1. bare W(110) surface relative to amorphous SiO2 with 4.1 OH nm⁻², initial uptake of tetraisopropoxohafnium after the inhibitor acetic acid (100 Pa; a layer with a one-molecule gap in each cell wherever it stays), partial pressure of the precursor: 10 Pa: transition-state theory on optB88-vdW//r2SCAN+rVV10 (no better than guessing on published processes) (remark: r2SCAN+rVV10 missed its lab check on sticking probabilities; first steps on ideal surfaces, not a film's selectivity; one patch of a glass that a learned potential made; the slab has a lower form; this approach missed its lab check on selectivity; uptake on SiO2 is rough; uptake on W(110) is rough) base-10 logarithm of the uptake rate on W(110) relative to SiO2 at 150 °C -28.8